First-principles data

According to finite-field PBEsol, those unreacted O-H bonds that were held in place (4 per cell) around the step Hf-O-H* + SiCl4 → Hf-O-SiCl3* + HCl (earlier: HfCl4 binds at O-H and loses Cl as HCl, then H2O replaces the grafted group's Cl with OH, releasing HCl (three times)) on α-cristobalite SiO<sub>2</sub>(101) with a single-silanol density of 4.9 nm⁻² (1.6 nm² supercell) (remark: not checked against measurements; another conformer than in r2SCAN+rVV10; each bond is taken as a local mode) has a summed infrared intensity of their stretches (before the step, field normal to the surface) of 32 km/mol.

According to finite-field PBEsol, those unreacted O-H bonds that were held in place (3 per cell) around the step O-H* + HfCl4 → O-HfCl3* + HCl on hydroxylated monoclinic HfO2(-111), with 2.3 terminal OH and 2.3 bridging OH per nm² (1.3 nm² cell) (remark: not checked against measurements; each bond is taken as a local mode) has a summed infrared intensity of their stretches (before the step, field normal to the surface) of 62 km/mol.

According to finite-field PBEsol, those unreacted O-H bonds that were held in place (3 per cell) around the step O-AlCl2* + H2O → O-AlCl(OH)* + HCl (earlier: AlCl3 monomer binds at O-H and loses Cl as HCl) on amorphous InGaZnO<sub>4</sub> surface carrying 6.9 × 10¹⁴ OH/cm² (1.2 nm² supercell) (remark: not checked against measurements; one small patch, and a learned potential made the glass; the product may have lower forms; each bond is taken as a local mode) has a summed infrared intensity of their stretches (after the step, field normal to the surface) of 46 km/mol.

According to finite-field PBEsol, those unreacted Si-H bonds that were held in place (7 per cell) around the step SiHCl3(g) → SiCl3* + H* (at two bonded surface atoms (bare Si and bare Si)) on otherwise H-covered Si(110) (1.3 nm² cell) (remark: not checked against measurements; the product may have lower forms; each bond is taken as a local mode) has a summed infrared intensity of their stretches (after the step, field normal to the surface) of 32 km/mol.

According to finite-field PBEsol, those unreacted S-H bonds that were held in place (4 per cell) around the step S-H* + HfCl4 → S-HfCl3* + HCl on zincblende ZnS(110) surface with one H<sub>2</sub>S adsorbed per surface Zn atom and 1/3 of the molecules dissociated to SH + H (1.2 nm² supercell) (remark: not checked against measurements; each bond is taken as a local mode) has a summed infrared intensity of their stretches (before the step, field normal to the surface) of 32 km/mol.